When the Ir2 cluster on a (101)-oriented α-cristobalite SiO2 substrate with NH2 at an areal density of 4.9 nm⁻² (lowest-energy structure found, unreacted with the surface) is calculated with HSE06+D3(BJ)//r²SCAN+rVV10 (remark: the same calculation in r2SCAN+rVV10 missed its lab check; may include a change of the surface itself; rests on an intact structure that is metastable against reacting with the surface; the surface is metastable, as it has a lower form), the binding energy per atom against isolated adatoms (positive if bound) is 0.17 eV, the energy to detach one atom as an isolated adatom is 0.34 eV and the binding energy per atom against free atoms (positive if bound) is 3.05 eV.